Li4SrAl2N4 in P2_1/c | r2SCAN | density: 3.21 g/cm³ | energy above competing phases: 41 meV/atom | cohesive energy: 4.15 eV/atom
Sr4Sm4Ga3AlO16 in P1 | rev-vdW-DF2 (remark: 4f levels left out) | calculated band gap: 3.81 eV
Ba4Sr3IClF12 in P-6 | r2SCAN | energy of formation: -3.94 eV/atom
K5Pt2H2S4O12ICl4 in Cm | r2SCAN | density: 3.28 g/cm³ | energy above competing phases: 104 meV/atom | cohesive energy: 3.85 eV/atom
N-phase sodium metaniobate (11-20) surface, against: InP | band alignment (HSE06, as a correction to r2SCAN+rVV10) (remark: a learned potential puts a cut that couldn't be used 0.18 J/m² lower) | barrier for electrons from InP by HSE06 at the most stable face: 0.60 eV | barrier for holes from InP by HSE06 at the most stable face: 2.30 eV | limiting barrier from InP by HSE06: 0.60 eV
hexagonal La2O3 in P-3m1, (01-11) surface | r2SCAN | adsorption energy of whole H2O in r2SCAN: -0.75 eV
Mo2GaB2 in I-4m2 | r2SCAN | energy of formation: -0.39 eV/atom
Zr8N9 in P-3m1 | r2SCAN | bulk modulus: 237 GPa